Simulation summary

Q: What does PBEsol+DMFT give for a neutral aluminum-site vacancy (V_Al) in hexagonal Al2FeZr6 [P-62m, #189] (27-atom cell)?
A: The largest lasting moment of a d shell in the paramagnet is 0.195 μB and the largest instantaneous moment of a d shell is 1.783 μB.

Q: What does PBEsol+DMFT give for substitutional aluminum on the iron site (Al_Fe) in tetragonal FeTa3W2 [P4/mmm, #123] (1 in 4)?
A: The largest lasting moment of a d shell in the paramagnet is 0.893 μB and the largest instantaneous moment of a d shell is 1.924 μB.

Task: estimate the PBEsol+DMFT result for rhombohedral Cr3GaN [R-3m, #166].
Answer: largest lasting moment of a d shell in the paramagnet 0.736 μB and largest instantaneous moment of a d shell 2.146 μB

Q: What does PBEsol+DMFT give for a (111)-oriented film of CoPt3 (about 11 Å thick, with Fe for the outermost Co)?
A: The largest lasting moment of a d shell in the paramagnet is 2.999 μB and the largest instantaneous moment of a d shell is 3.126 μB.

Q: What does PBEsol+DMFT give for Hf2ZrCoCu2Al3 [Amm2]?
A: The largest lasting moment of a d shell in the paramagnet is 0.128 μB, the largest instantaneous moment of a d shell is 1.388 μB and the mass enhancement of the quasiparticles is 1.069.

Task: estimate the PBEsol+DMFT result for a neutral iron-site vacancy (V_Fe) (site 2 of 2) in trigonal Fe3LaO9Sr2 [P-3m1, #164] (45-atom cell).
Answer: largest lasting moment of a d shell in the paramagnet 3.776 μB and largest instantaneous moment of a d shell 3.932 μB

Q: What does PBEsol+DMFT give for substitutional manganese on the cadmium site (Mn_Cd) in chalcopyrite CdP2Sn (1 in 8)?
A: The largest lasting moment of a d shell in the paramagnet is 4.669 μB and the largest instantaneous moment of a d shell is 4.707 μB.

Q: What does PBEsol+DMFT give for tetragonal NbTaTe2Ti2 [P4mm, #99]?
A: The largest lasting moment of a d shell in the paramagnet is 0.140 μB, the largest instantaneous moment of a d shell is 1.741 μB and the mass enhancement of the quasiparticles is 1.131.

Q: What does PBEsol+DMFT give for Mn substituting for Si in akimotoite (MgSiO3) [R-3] (1 in 8)?
A: The largest lasting moment of a d shell in the paramagnet is 2.970 μB and the largest instantaneous moment of a d shell is 3.170 μB.

Task: estimate the PBEsol+DMFT result for a neutral cobalt-site vacancy (V_Co) (next to 4 Al, 4 Co, 3 Ni and 1 Pt) in monoclinic Al2Co4NiPt [C2/m, #12] (32-atom cell).
Answer: largest lasting moment of a d shell in the paramagnet 0.809 μB and largest instantaneous moment of a d shell 1.558 μB

Task: estimate the PBEsol+DMFT result for substitutional ruthenium on the indium site (Ru_In) in cubic InNi3 [Pm-3m, #221] (25% Ru).
Answer: largest lasting moment of a d shell in the paramagnet 0.488 μB and largest instantaneous moment of a d shell 1.603 μB

Q: What does PBEsol+DMFT give for tetragonal BMgMnY2 [P4/mmm, #123]?
A: The largest lasting moment of a d shell in the paramagnet is 2.746 μB and the largest instantaneous moment of a d shell is 3.107 μB.

Q: What does PBEsol+DMFT give for Ni2AuZn [I4/mmm]?
A: The largest lasting moment of a d shell in the paramagnet is 0.183 μB, the largest instantaneous moment of a d shell is 0.966 μB and the mass enhancement of the quasiparticles is 1.806.

Task: estimate the PBEsol+DMFT result for monoclinic O3TiV [P21/m, #11].
Answer: largest lasting moment of a d shell in the paramagnet 0.681 μB, largest instantaneous moment of a d shell 1.813 μB and mass enhancement of the quasiparticles 2.184

Q: What does PBEsol+DMFT give for tetragonal CuFePdPt [I-4m2, #119]?
A: The largest lasting moment of a d shell in the paramagnet is 2.879 μB and the largest instantaneous moment of a d shell is 3.010 μB.

Task: estimate the PBEsol+DMFT result for substitutional zinc on the gallium site (Zn_Ga) (2-fold site) in tetragonal FeGa5 [I4/mcm, #140] (1 in 20).
Answer: largest lasting moment of a d shell in the paramagnet 0.611 μB and largest instantaneous moment of a d shell 1.776 μB

Task: estimate the PBEsol+DMFT result for the (10-10) surface plane of hexagonal CoNbP [P-62m, #189] (5.2 Å film).
Answer: largest lasting moment of a d shell in the paramagnet 0.412 μB, largest instantaneous moment of a d shell 1.808 μB and mass enhancement of the quasiparticles 1.422

Q: What does PBEsol+DMFT give for cubic Fe4ScV [F-43m, #216]?
A: The largest lasting moment of a d shell in the paramagnet is 1.058 μB and the largest instantaneous moment of a d shell is 2.216 μB.

Q: What does PBEsol+DMFT give for CaNbB4 [P6/mmm]?
A: The largest lasting moment of a d shell in the paramagnet is 0.041 μB, the largest instantaneous moment of a d shell is 1.669 μB and the mass enhancement of the quasiparticles is 1.028.

Q: What does PBEsol+DMFT give for 1T-NbSe2 [P-3m1, #164]?
A: The largest lasting moment of a d shell in the paramagnet is 0.166 μB and the largest instantaneous moment of a d shell is 1.707 μB.

Q: What does PBEsol+DMFT give for tetragonal GeMoSi [P4/mmm, #123]?
A: The largest lasting moment of a d shell in the paramagnet is 0.055 μB and the largest instantaneous moment of a d shell is 1.701 μB.

Q: What does PBEsol+DMFT give for quaternary Heusler CrFeCoGe [F-43m]?
A: The largest lasting moment of a d shell in the paramagnet is 2.249 μB and the largest instantaneous moment of a d shell is 2.813 μB.

Q: What does PBEsol+DMFT give for VWMoGe6 [Fmm2]?
A: The largest lasting moment of a d shell in the paramagnet is 0.315 μB, the largest instantaneous moment of a d shell is 1.870 μB and the mass enhancement of the quasiparticles is 1.197.

Q: What does PBEsol+DMFT give for the (110) surface plane of monoclinic S4V3 [C2/m, #12] (12.2 Å film) (remark: not the ground state)?
A: The largest lasting moment of a d shell in the paramagnet is 1.818 μB and the largest instantaneous moment of a d shell is 2.386 μB.